Computed values

Calculations on a neutral vacancy on the thallium sublattice in CsTlO2 in R-3m, rhombohedral (28-atom simulation cell, with respect to the elemental phases) with r2SCAN yield a ΔEf of 6.13 eV.

Calculations on zinc incorporated on the indium sublattice (10-fold site) in Ag4In5 in C2/m, monoclinic (1 out of 15) with PET-OMAD-S (machine-learned potential) yield a substitution energy of 0.10 eV.

With PBEsol, we obtain for bismuth incorporated on the antimony sublattice (4-fold site) in Sr2MnRh4Sb3 in P-4m2, tetragonal (6.67% Bi substitution) (remark: not the ground state) a density of states N(E) averaged over approximately EF ± 0.4 eV of 0.660 states/eV per atom, a spin polarisation near the Fermi level of -4.25 %, a net magnetic moment of the simulation cell (spin only) of 20.37 μB and a maximum local spin moment of 3.808 μB.

Calculations on calcium incorporated on the yttrium sublattice in Y2Rh3Ge in R-3m, rhombohedral (1 out of 8) with WC (remark: doubtful: it includes the strain energy of another functional's geometry) yield a substitution energy of 0.64 eV.

With r2SCAN, we obtain for ScTi7Ni4 in Cm (close pair) a density of states N(E) averaged over approximately EF ± 0.4 eV of 1.121 states/eV per atom and a pair interaction energy (negative = attractive) of -0.253 eV.

Calculations on the (001) surface of LaNiGe2 in Cmcm, orthorhombic (slab thickness = 4.2 Å) with PET-OMat-S (machine-learned potential) yield a γ_surf of 1.04 J/m2.

Calculations on the (110) surface of MgSc2Ir in Fm-3m (11.7 Å film) with r2SCAN yield a mean nearest-neighbour distance of 2.798 angstrom, a slab thickness between the outermost nuclei of 10.76 angstrom and a minimum nearest-neighbour distance of 2.607 angstrom.

With r2SCAN, we obtain for LaAuO3 in P2_1/m, monoclinic a formation energy of -2.07 eV per atom.

Calculations on the (110) surface of Au5Cu3 in P4/mmm, tetragonal (slab thickness = 4.0 Å) with MACE-MPA-0 (machine-learned potential) yield a γ_surf of 0.96 J/m2.

With r2SCAN, we obtain for BaPdAgSn2 in Cmme, orthorhombic a density of states N(E) averaged over approximately EF ± 0.4 eV of 0.482 states/eV per atom.

Calculations on the (010) surface of MgPb4Se5 in C2/m, monoclinic (slab thickness = 8.4 Å) with PBEsol yield an IP of 4.71 eV.

With LDA, we obtain for a neutral vacancy on the hydrogen sublattice (site 1 of 3) in Be2H3BO5 in P1, triclinic (calculated in a cell of 33 atoms) a net magnetic moment of the simulation cell (spin only) of 1 μB and a maximum local spin moment of 0.439 μB.

With optB88-vdW, we obtain for the (100) surface of Cu2Zn3 in Fdd2, orthorhombic (slab thickness = 8.7 Å) a density of states N(E) averaged over approximately EF ± 0.2 eV of 0.315 states/eV per atom.

With rVV10, we obtain for a neutral hafnium-on-platinum antisite in HfSnPt2Se8 in C2/m, monoclinic (24-atom simulation cell, with respect to the elemental phases) a ΔEf of -1.78 eV.

Calculations on a neutral vacancy on the sulfur sublattice (next to 2 Cd and 2 Zn) in Cd2ZnS2Se in R3, rhombohedral (calculated in a cell of 48 atoms) with GW (G₀W₀@r²SCAN) yield a computed widest band gap in the vicinity of the Fermi level of 2.186 eV and a computed energy separation between the highest filled and lowest empty states of 2.186 eV.

Calculations on Ni substituting for Co in RuCo2PtAl4 in C2/m (1 in 8) with r2SCAN yield a substitution energy of -0.21 eV.

Calculations on B2NP in Pmc2_1, orthorhombic with SCAN (remark: doubtful: it includes the strain energy of another functional's geometry) yield a formation energy of -0.46 eV per atom.

Calculations on a neutral Se vacancy (next to 4 Pd) in Pd5CuSe8 in I-4m2 (28-atom cell) with HSE06 yield a density of states N(E) averaged over approximately EF ± 0.4 eV of 0.353 states/eV per atom.

With MACE-MPA-0 (machine-learned potential), we obtain for Sc3HfTiN4 in C2/m, monoclinic a transverse elastic wave velocity in the polycrystal of 3.563 km s⁻¹ and a θD from the mean sound velocity of 509.8 K.

Calculations on BaAu3Tl3 in Pmmn, orthorhombic with r2SCAN yield a ρ of 12.01 g/cm3, a mean nearest-neighbour distance of 2.975 angstrom, a lattice constant c of 9.459 angstrom and a mean Tl–neighbor distance (7 nearest neighbors) of 3.094 angstrom.

Calculations on fluorine incorporated on the boron sublattice in AlB2 in P6/mmm, hexagonal (1 out of 36) with BEEF-vdW (remark: doubtful: it includes the strain energy of another functional's geometry) yield a substitution energy of 1.28 eV.

Calculations on arsenic incorporated on the bismuth sublattice in Bi2Sb2Te3 in R-3m, rhombohedral (1 out of 8) with LDA (remark: doubtful: it includes the strain energy of another functional's geometry) yield a substitution energy of 0.13 eV.

Calculations on TiRhCuSn in F-43m, cubic with PET-OMat-S (machine-learned potential) (remark: doubtful: the cell is unstable against strain in DFT) yield a GH of 26.62 GPa, a Hill-averaged Young's modulus of 75.38 GPa, a single-crystal elastic constant C11 of 157.7 GPa, a single-crystal elastic constant C12 of 145.6 GPa, a single-crystal elastic constant C44 of 62.81 GPa and a Hill-averaged Poisson ratio of 0.416.

With r²SCAN+D3(BJ)-ATM, we obtain for the (010) surface of Bi2SSe2 in Pnma, orthorhombic (slab thickness = 4.1 Å) (remark: doubtful: it includes the strain energy of another functional's geometry) a γ_surf of 0.32 J/m2.

With HSE06, we obtain for the (110) surface of Li4UO5 in I4/m, tetragonal (slab thickness = 4.7 Å) a mean nearest-neighbour distance of 1.922 angstrom, a slab thickness between the outermost nuclei of 3.435 angstrom and a minimum nearest-neighbour distance of 1.848 angstrom.

Calculations on lead incorporated on the sodium sublattice in Na2Ti6O13 in C2/m, monoclinic (1 out of 4) with AM05 (remark: doubtful) yield a net magnetic moment of the simulation cell (spin only) of 0.309 μB and a maximum local spin moment of 0.054 μB.

Calculations on gold incorporated on the platinum sublattice (site 7 of 7) in Pt7NiSi8 in Pm, monoclinic (1 out of 14) with r2SCAN yield a lattice parameter a of 5.569 angstrom, a b-axis length of 3.588 angstrom, a lattice constant c of 11.86 angstrom, an average nearest-neighbor distance at the 10-coordinate dopant site of 2.725 angstrom and a relative change in mean atomic volume of 0.807 %.

With PBEsol, we obtain for CoPd9Cu2 in P4/mmm, tetragonal (remark: not the ground state) a density of states N(E) averaged over approximately EF ± 0.4 eV of 1.178 states/eV per atom, a spin polarisation near the Fermi level of -27.19 % and a maximum local spin moment of 2.089 μB.

Calculations on the (100) surface of Co3Pt4Ni2 in C2/m, monoclinic (slab thickness = 7.8 Å) with MACE-MPA-0 (machine-learned potential) yield a γ_surf of 2.14 J/m2.

Calculations on lanthanum incorporated on the barium sublattice in Ba4SrAu2O8 in I4/mmm, tetragonal (1 out of 12) with HSE06 (remark: doubtful: the run may have ended in a false, metastable or unconverged electronic or spin state) yield a computed widest band gap in the vicinity of the Fermi level of 2.527 eV and a computed energy separation between the highest filled and lowest empty states of 0.000 eV.

With HSE06, we obtain for Ti5Si4 in P4_12_12, tetragonal a density of states N(E) averaged over approximately EF ± 0.4 eV of 0.443 states/eV per atom.

With SG4, we obtain for a neutral vacancy on the titanium sublattice in TiIr4Zn2Ga in P4/mmm, tetragonal (32-atom simulation cell, with respect to the elemental phases) (remark: doubtful: it includes the strain energy of another functional's geometry) a ΔEf of 5.50 eV.